Simulation summary

trigonal calcium magnesium vanadium iodide (CaMgVI6) (space group P312, trigonal) was studied in MACE-MPA-0+D3(BJ) (machine-learned potential), where its lowest optical phonon at the zone centre (negative if imaginary) equals 45.15 cm⁻¹. Within GGA-PBEsol, trigonal RaP2O6 (space group P-31m, trigonal) (using the RaAs2O6 cell parameters) (remark: without LO-TO splitting) is found to have a top optical phonon of 785 cm-1. tetragonal magnesium cadmium sulfide (MgCd3S4) (space group I-42m, tetragonal) was studied in evGW0@PBEsol, where its calculated smallest direct gap equals 2.759 eV. Within HSE, rhombohedral magnesium lanthanum vanadium oxide (MgLa2VO6) (space group R-3, rhombohedral) is found to have a volume of 12 Å³/atom. cubic lead phosphide (Pb3P4) (space group P-43m, cubic) was studied in r²SCAN (remark: without LO-TO splitting), where its top optical phonon equals 274 cm-1. Within PBEsol+D3(BJ), trigonal calcium bismuth oxide (CaBi2O6) (space group P-31m, trigonal) is found to have a mean electron mass of 0.28 m_e. Within SCAN+rVV10, tetragonal gallium selenide (Ga2Se5) (space group I4/m, tetragonal) is found to have a mean electron mass of 0.23 m_e. Within EAM (force field), hcp Pd (space group P63/mmc) is found to have a lowest optical phonon at the zone centre (negative if imaginary) of 80.30 cm⁻¹. monoclinic HgSc2Se2Te2 (space group C2, monoclinic) was studied in GGA-PBEsol, where its lowest optical phonon at the zone centre (negative if imaginary) equals 22.55 cm⁻¹. Within rVV10, monoclinic ZnC2N2S2 (space group C2/m, monoclinic) is found to have a calculated smallest direct gap of 3.264 eV. Within HSE, tetragonal Y-Hf-Au compound YHfAu4 (space group P4/mmm, tetragonal) is found to have a density of states within about 0.2 eV of the Fermi level of 0.197 states/eV per atom. Within vdW-DF-C09, hexagonal Nb-Mo-Ru compound NbMo3Ru4 (space group P-6m2, hexagonal) is found to have a density of states within about 0.2 eV of the Fermi level of 0.961 states/eV per atom. La2Co4SiGe3 (space group Amm2) was studied in SevenNet-l3i5 (machine-learned potential), where its transverse speed of sound in a polycrystal equals 2.343 km/s and its elastic Debye temperature equals 304.4 K. Within r²SCAN, orthorhombic Ba-Ca-Cu-Ag compound BaCaCuAg (space group Amm2, orthorhombic) is found to have an electron-phonon coupling constant λ of 0.334 and an electrons' mean free path at 300 K of 7.261 nm. trigonal Pd-Ag-Sn compound Pd2AgSn2 (space group P3m1, trigonal) was studied in BLYP, where its energy of formation equals -0.3 eV/atom. monoclinic Pt-Pd-Au compound Pt10PdAu (space group C2/m, monoclinic) was studied in HSE, where its density of states within about 0.4 eV of the Fermi level equals 0.971 states/eV per atom, its highest zone-centre vibration of the computed cell equals 207.4 cm⁻¹ and its energy of mixing from Pt5Pd and Pt5Au in the Cmmm structure equals 4.366 meV/atom.